DFT results

DFT (r2SCAN) run on Na2SO3 [P-3], neutral S vacancy, 36-atom cell finished: total spin magnetic moment of the cell = 4 μ_B, maximum atom-resolved spin moment = 1.219 μ_B
hybrid DFT (HSE06) run on CsBrClF [P63mc, #186] finished: crystal density = 2.802 g/cc, average nearest-neighbor distance = 2.356 Å, unit-cell parameter a = 5.085 Å, c lattice constant = 14.14 Å, average distance between each F atom and its closest neighbour = 2.069 Å, average distance between each Cl atom and its closest neighbour = 2.283 Å
BEEF-vdW run on Sr2Ca2Bi2S [I4/mmm, #139], (100) slab, 10.3 Å thick finished: electron affinity = 2.92 eV
DFT (r2SCAN) run on Ca2WO5 [C2, #5], Cd_Ca, 1/8 substitution finished: unit-cell parameter a = 10.66 Å, cell parameter along the b axis = 4.175 Å, c lattice constant = 6.506 Å, average distance from the dopant site to its 5 nearest neighbors = 2.282 Å, atomic volume change ΔΩ/Ω_0 = -0.474 %
PET-OMat-S (machine-learned potential) run on RbHgBr3 [C2/m, #12], (001) slab, 5.1 Å thick finished: specific surface energy = 0.03 J m⁻²
hybrid DFT (HSE06) run on Au3Ag [Cmmm, #65], V_Ag[0], 32-site supercell finished: density of electronic states g(E) within roughly 0.4 eV on either side of the Fermi level = 0.235 states/eV per atom
DFT (PBEsol) run on Sc3GeS2, (001) surface slab, ~11 Å thick ({110} of the parent cubic lattice), outermost Sc replaced by Ga finished: density of electronic states g(E) within roughly 0.2 eV on either side of the Fermi level = 0.352 states/eV per atom
hybrid DFT (HSE06) run on HfNb2Sb [Cmcm, #63], (001) slab, 3.6 Å thick (remark: doubtful: it includes the strain energy of another functional's geometry) finished: specific surface energy = 2.00 J m⁻²
DFT (PBEsol) run on Ta5W3 [P4/mmm, #123], (110) slab, 4.6 Å thick (remark: doubtful) finished: density of electronic states g(E) within roughly 0.2 eV on either side of the Fermi level = 1.042 states/eV per atom
DFT (PBEsol) run on Sr2Ag2ZrS5 [C2/m, #12], (010) slab, 3.9 Å thick finished: ionization potential = 5.93 eV
rev-vdW-DF2 run on Sb2S2Te [R-3m, #166], isolated sheet, 3 layers thick finished: cleavage energy = 0.34 J m⁻²
DFT (PBEsol) run on FePtCu2 [I-4m2, #119], Pd_Pt, 1/8 substitution finished: density of electronic states g(E) within roughly 0.4 eV on either side of the Fermi level = 0.715 states/eV per atom, spin polarisation near the Fermi level = -57.40 %, total spin magnetic moment of the cell = 26.82 μ_B, maximum atom-resolved spin moment = 2.956 μ_B
DFT (r2SCAN) run on Au13Cu3 [Amm2, #38], Hg_Au (site 4 of 7), 1/26 substitution finished: density of electronic states g(E) within roughly 0.4 eV on either side of the Fermi level = 0.264 states/eV per atom
HSEsol run on Ti4Nb2CN5 [C2/m, #12], (100) slab, 4.5 Å thick finished: computed E_g = 0.00 eV
DFT (PBEsol) run on Ta2WMn, (100) surface slab, ~9 Å thick ({110} of the parent cubic lattice), outermost Mn replaced by Cu finished: average nearest-neighbor distance = 2.647 Å, geometric thickness (center to center of the outermost atoms) = 6.750 Å, distance from a substituent to the closest unsubstituted atom of the slab = 2.658 Å
DFT (r2SCAN) run on A15 V3Ge [Pm-3n], Cr substituting for V, 1 in 24 finished: density of electronic states g(E) within roughly 0.4 eV on either side of the Fermi level = 1.159 states/eV per atom
hybrid DFT (HSE06) run on MgS2 [Pa-3], (110) surface, 8.6 Å film finished: electron affinity = 3.00 eV
hybrid DFT (HSE06) run on LiCl2 [P-1, #2], (100) slab, 10.5 Å thick finished: electron affinity = 3.81 eV
MACE-MPA-0 (machine-learned potential) run on Ti2TaNbC4 [P4mm, #99] finished: bulk modulus B = 307 GPa
DFT (r2SCAN) run on NbMoN [P3m1, #156], (11-20) slab, 6.2 Å thick finished: density of electronic states g(E) within roughly 0.2 eV on either side of the Fermi level = 0.534 states/eV per atom
hybrid DFT (HSE06) run on BeZnTe2 [Pmc21], neutral Zn-on-Te antisite (site 1 of 2), 32-atom cell, from the pure elements finished: E_f = 4.31 eV
r²SCAN+rVV10 run on GaAl3N2P2 [P3m1, #156], (11-20) slab, 5.2 Å thick finished: specific surface energy = 0.97 J m⁻²
DFT (PBEsol) run on In2Al4P5As [P3m1, #156] finished: ΔH_f = -0.41 eV/atom
r²SCAN+SOC run on Zr2TaWC4 [P2/m], Mo substituting for Ta, 1 in 4 (remark: doubtful: it includes the strain energy of another functional's geometry) finished: substitution energy = 1.58 eV